We ran PET-MAD-S 1.6 (machine-learned potential) on AgAuPd₆ (P4/mmm) and found that its isotropic shear modulus μ (Hill approximation) is 40.42 GPa, its Young's modulus (Voigt–Reuss–Hill average) is 111.3 GPa, its second-order elastic constant C11 is 180.3 GPa, its second-order elastic constant C12 is 137.0 GPa, its second-order elastic constant C13 is 134.4 GPa and its second-order elastic constant C33 is 182.6 GPa.
When YbRbSe₂ (P6₃/mmc) (on the lattice of KYbSe2) is calculated with r2SCAN meta-GGA (remark: 4f levels left out), the isotropic shear modulus μ (Hill approximation) is 29.68 GPa, the Young's modulus (Voigt–Reuss–Hill average) is 75.04 GPa, the second-order elastic constant C11 is 88.03 GPa, the second-order elastic constant C12 is 34.38 GPa and the second-order elastic constant C13 is 35.41 GPa.
We ran PET-MAD-S 1.6 (machine-learned potential) on NbAuIn (P63/mmc) and found that its isotropic shear modulus μ (Hill approximation) is 53.20 GPa, its Young's modulus (Voigt–Reuss–Hill average) is 143.2 GPa, its second-order elastic constant C11 is 237.3 GPa, its second-order elastic constant C12 is 150.3 GPa, its second-order elastic constant C13 is 91.66 GPa and its second-order elastic constant C33 is 255.1 GPa.
When Ru₅WSi₄ (P4/mmm) is calculated with DFT (PBEsol), the isotropic shear modulus μ (Hill approximation) is 124.0 GPa, the Young's modulus (Voigt–Reuss–Hill average) is 325.7 GPa, the second-order elastic constant C11 is 544.8 GPa, the second-order elastic constant C12 is 146.8 GPa, the second-order elastic constant C13 is 185.0 GPa and the second-order elastic constant C33 is 489.7 GPa.
When Ni₉Co₂As (P4/mmm) is calculated with PET-OMat-S (machine-learned potential), the isotropic shear modulus μ (Hill approximation) is 76.45 GPa, the Young's modulus (Voigt–Reuss–Hill average) is 201.8 GPa, the second-order elastic constant C11 is 258.8 GPa, the second-order elastic constant C12 is 152.2 GPa, the second-order elastic constant C13 is 152.9 GPa and the second-order elastic constant C33 is 248.8 GPa.
When Nb₂HfP (Cmcm) is calculated with MACE-MPA-0 (machine-learned potential), the isotropic shear modulus μ (Hill approximation) is 83.78 GPa, the Young's modulus (Voigt–Reuss–Hill average) is 218.0 GPa, the ν_VRH is 0.301, the polycrystalline longitudinal sound velocity is 5.562 km s⁻¹, the polycrystalline shear wave velocity is 2.967 km s⁻¹ and the elastic Debye temperature θD is 382.0 K.
When B₄PAsSb₂ (Amm2) (at 1 GPa) is calculated with r2SCAN meta-GGA, the isotropic shear modulus μ (Hill approximation) is 114.8 GPa, the Young's modulus (Voigt–Reuss–Hill average) is 265.6 GPa, the ν_VRH is 0.157, the polycrystalline longitudinal sound velocity is 7.240 km s⁻¹ and the polycrystalline shear wave velocity is 4.618 km s⁻¹.
We ran PET-MAD-S 1.6 (machine-learned potential) on Sr2Te3 (P-1) and found that its isotropic shear modulus μ (Hill approximation) is 13.23 GPa, its Young's modulus (Voigt–Reuss–Hill average) is 34.92 GPa, its ν_VRH is 0.320, its polycrystalline longitudinal sound velocity is 3.186 km s⁻¹, its polycrystalline shear wave velocity is 1.641 km s⁻¹ and its elastic Debye temperature θD is 163.1 K.
When Ni₂CoTa₃Si₃ (P3m1) is calculated with MACE-MPA-0 (machine-learned potential), the isotropic shear modulus μ (Hill approximation) is 58.78 GPa, the Young's modulus (Voigt–Reuss–Hill average) is 160.1 GPa, the second-order elastic constant C11 is 261.8 GPa, the second-order elastic constant C12 is 156.1 GPa, the second-order elastic constant C13 is 160.0 GPa and the second-order elastic constant C33 is 257.9 GPa.
When HfAlS2 (R-3m) (on the lattice of HfInS2) is calculated with DFT (PBEsol) (remark: doubtful: a control may not isolate what it is meant to, or may not be quite as described), the isotropic shear modulus μ (Hill approximation) is 20.43 GPa, the Young's modulus (Voigt–Reuss–Hill average) is 43.83 GPa and the second-order elastic constant C44 is 9.92 GPa.
When Pt₅Pd₄Co₄ (I4/m) is calculated with PET-OMat-S (machine-learned potential), the isotropic shear modulus μ (Hill approximation) is 76.37 GPa, the Young's modulus (Voigt–Reuss–Hill average) is 200.7 GPa, the second-order elastic constant C11 is 250.3 GPa, the second-order elastic constant C12 is 136.0 GPa, the second-order elastic constant C13 is 148.7 GPa and the second-order elastic constant C33 is 248.6 GPa.
When HgCu₃Au₄ (I4/mmm) (on the lattice of Au4Cu3Zn) is calculated with MACE-MPA-0 (machine-learned potential), the isotropic shear modulus μ (Hill approximation) is 24.61 GPa, the Young's modulus (Voigt–Reuss–Hill average) is 70.40 GPa, the second-order elastic constant C11 is 212.2 GPa, the second-order elastic constant C12 is 122.0 GPa, the second-order elastic constant C13 is 172.2 GPa and the second-order elastic constant C33 is 187.1 GPa.
We ran PET-OMat-S (machine-learned potential) on MoTi₂Si₂ (P4/mbm) and found that its isotropic shear modulus μ (Hill approximation) is 110.4 GPa, its Young's modulus (Voigt–Reuss–Hill average) is 272.9 GPa, its second-order elastic constant C11 is 334.1 GPa, its second-order elastic constant C12 is 130.6 GPa, its second-order elastic constant C13 is 101.0 GPa and its second-order elastic constant C33 is 244.5 GPa.
When ZrTe (Fm-3m) is calculated with PET-OMAD-S (machine-learned potential), the isotropic shear modulus μ (Hill approximation) is 20.40 GPa, the Young's modulus (Voigt–Reuss–Hill average) is 57.19 GPa, the relative total energy (P-6m2 phase taken as zero) is 445.0 meV atom⁻¹ and the ν_VRH is 0.401.
We ran PET-OMat-S (machine-learned potential) on In₂Au₄SbBi (Fmmm) (remark: doubtful: it relaxed to a cell whose proportions differ from the given one's by over 8%) and found that its isotropic shear modulus μ (Hill approximation) is 8.92 GPa, its Young's modulus (Voigt–Reuss–Hill average) is 25.49 GPa, its ν_VRH is 0.429, its polycrystalline longitudinal sound velocity is 2.503 km s⁻¹, its polycrystalline shear wave velocity is 0.884 km s⁻¹ and its elastic Debye temperature θD is 103.0 K.
We ran PET-OMat-S+D3(BJ) (machine-learned potential) on GeGaBiSe (P3m1) and found that its isotropic shear modulus μ (Hill approximation) is 17.20 GPa, its Young's modulus (Voigt–Reuss–Hill average) is 43.79 GPa, its second-order elastic constant C11 is 73.53 GPa, its second-order elastic constant C12 is 23.85 GPa, its second-order elastic constant C13 is 19.73 GPa and its second-order elastic constant C33 is 35.60 GPa.